{"compound": "N impurity in the coherent twin boundary (Σ3 [1-10](111) symmetric tilt) of FCC Rh", "system": "interstitial, 5.33 solute atoms per nm²", "method": "r2SCAN + Landauer transport", "remark": "this method missed its lab check on pure metals' clean boundaries; the solute hardly binds there; the solute's site lies off the boundary plane; may not be converged", "solute-induced increase in specific grain boundary resistance [fΩ m²]": 0.233, "area-normalized resistance [fΩ m²]": 0.307, "mean electron reflectivity [%]": 40.5, "conductance per area from the Landauer formula [×10¹⁵ S/m²]": 1.320}
{"compound": "tetragonal Ta2Si", "space_group": "I4/mcm", "system": "C interstitial defect (C_i)", "method": "RPBE + defect scattering theory", "remark": "not checked against measurements; spin-orbit coupling would change it", "direction-averaged residual resistivity per atomic percent in the dilute limit [μΩ cm per at.%]": 37.8}
{"compound": "second transition state in the aqueous oxidation of the Ge-Si bond of GeH(SiH3)(OH)-SiH3 (a cluster model of SiGe) by H2O2", "system": "3 further explicit waters, etchant at 1 mol/L, multistep oxidation; at this point: Ge-Si breaks", "method": "ωB97M-V/SMD//B3LYP-D4", "Ge–Si(leaving group) Wiberg bond index": 0.57, "net atomic charge of the germanium centre from intrinsic atomic orbitals [e]": 0.24, "IAO charge on the leaving Si [e]": 0.77}
{"compound": "diamond cubic Si", "space_group": "Fd-3m", "system": "Ga-vacancy complex (v_Si–Ga_Si), charge -1, spin 1, about C3v symmetry, nucleus: Ga with 3 Si at 2.39 Å, part of the defect, 3.73 Å from the atom with the most spin", "method": "PBEsol on HSE06 geometries", "local spin population from Voronoi analysis [electrons]": 0.007}
{"compound": "non-crystalline In–Ga–Zn oxide with [In]:[Ga]:[Zn] = 2:1:1", "system": "In atom (neighbours O at 2.10, 2.12, 2.28, 2.32 and 2.34 Å; H at 1.82 Å; nearest metal In at 3.15 Å; 1.81 Å from the defect) at an O vacancy holding one H (charge -1; as H on metal; the missing O was bonded to 3 In and 1 Ga; nearest metals In at 1.8 Å, In at 2.4 Å, Ga at 2.6 Å, In at 3.5 Å and In at 3.6 Å)", "method": "LAK on r2SCAN geometries", "remark": "such values missed their lab check, which had only other elements; a learned potential made the glass; it may ionize in a larger cell; metals trap two of the electrons, and in HSE06 such forms are almost never as stable as charge +1; includes a lasting rearrangement of the glass", "C_Q(¹¹⁵In) [MHz]": -283, "EFG asymmetry parameter η": 0.87}
{"compound": "NbAs", "space_group": "I41md", "system": "free-standing 0.8 nm diameter [110] nanowire, 14 atoms per repeat, as Nb7As7, 300 K, current along the wire", "method": "PBEsol + non-self-consistent spin-orbit coupling on rescaled r2SCAN geometries", "remark": "not checked against measurements; partly reconstructed from the ideal cut", "ballistic conductance Gb [G₀]": 2.16, "specific ballistic conductance Gb/A [×10¹⁵ S/m²]": 0.336, "ballistic conductance per area normalized to the bulk value": 6.43, "ratio of electrical conductivity to that of the bulk for a common constant relaxation time": 4.54}
{"compound": "SiO2(101) (α-cristobalite, 4.9 single silanols/nm²)", "system": "band of the bend of OH bonded to Si (mixed with the motion of the slab's own bonds; the higher in wavenumber of 2 such; 3 modes per cell) at the reacting site before the step Mo(CO)6 → Mo(CO)5* + CO, 1.6 nm² cell", "method": "PBEsol", "remark": "not checked against measurements; rough, from few k-points", "in-plane IR intensity per cell (x + y) [km/mol]": 250}
{"compound": "clean Mo(110)", "system": "MoO2Cl2 adsorbed on a full inhibitor layer of thiophene (bound by thiophene → C4H4S*; 2.6 per nm²), less one molecule per cell,, 1.54 nm² cell", "method": "transition-state theory on rev-vdW-DF2//r2SCAN+rVV10", "remark": "not checked against measurements; with estimated vibrations", "Arrhenius E_des for intact molecular desorption at 400 °C [eV]": 4.79, "log10 of the rate coefficient for molecular desorption in s⁻¹ at 250 °C": -28.1, "log10 of the rate coefficient for molecular desorption in s⁻¹ at 400 °C": -17.7, "log10 of the rate coefficient for molecular desorption in s⁻¹ at 550 °C": -11.2}
{"compound": "trigonal Ti3LiS6", "space_group": "P-3m1", "system": "r2SCAN structure", "method": "HSE06", "remark": "without dispersion, so weakly bound layers or chains may lie too far apart", "resistivity–mean free path product for transport along a, constant-λ approximation [×10⁻¹⁶ Ω m²]": 21.1, "ρ₀λ product along c (constant mean free path approximation) [×10⁻¹⁶ Ω m²]": 2520, "ratio λ/⟨σ⟩ of mean free path to direction-averaged conductivity (constant λ) [×10⁻¹⁶ Ω m²]": 31.6}
{"compound": "N3≡Ga• dangling bond near the Si3N4/Al0.25Ga0.75N polar-face interfaces", "system": "0.6 Å into the Al0.25Ga0.75N from interface 1, the metal face, (0001), of Al0.25Ga0.75N against Si3N4, total charge 0, reaction: Ga-H + HF → Ga-F + H2", "method": "HSE06", "remark": "one path at one site in one model; the bonds that change differ from those named; a doubtful saddle; no saddle lies above both ends; not checked against measurements", "ETS − [E(neutral passivated site) + E(HF, gas)] [eV]": 2.09}
{"compound": "amorphous InGaZnO4 (a-InGaZnO4)", "system": "O atom (neighbours Ga at 1.83 Å (which has 4 O), Zn at 1.98 Å (4 O), Zn at 2.10 Å (4 O), In at 2.23 Å (6 O)), defect-free, quenched sample 8, 1 eV broadening, energy scale calibrated to ZnO's measured peak", "method": "LAK with a full core hole on r2SCAN geometries", "remark": "not checked against measurements; a learned potential made the glass", "σ_peak (O K-edge absorption, 1st of 3 peaks) [Mb]": 0.87, "O K-edge XAS intensity at the top of peak 2 of 3 (as a cross section) [Mb]": 1.04, "photoabsorption cross-section σ at the 3rd of 3 O K-edge peaks [Mb]": 0.42}
{"compound": "Si on Hf's site in a stack of amorphous HfO2 between Pt(111) electrodes", "system": "3.2 Å from the electrode's outer plane at interface 1, in the amorphous HfO2, at a site bonded to 6 O, 9.9×10¹³ per cm²", "method": "LAK", "remark": "one site in one model; run without spin; not checked against measurements", "defect formation energy at the electrode's Fermi energy, with chemical potentials taken from Si and hcp Hf [eV]": 2.39}